DFT results

D022 VPd₃ [I4/mmm] (biaxially strained by +2% in the (001) plane) was studied in HSE06, where its computed bandgap energy equals 0.00 eV.

Within LDA, tetragonal In₄P₂AsSb [I-4] is found to have a formation energy of -0.16 eV atom⁻¹.

Within evGW0@PBEsol, thortveitite (scandium disilicate) is found to have a computed smallest valence-to-conduction band gap at the same k-point of 8.002 eV.

Within AM05, orthorhombic IrRh₃ [Pmmm] is found to have a formation energy of -0.02 eV atom⁻¹.